Computed values

We ran LAK on Cs6BiSb (space group P4/mmm) and found that its formation energy referenced to the Fm-3m phases of Cs3Sb and Cs3Bi is 1.152 meV/atom.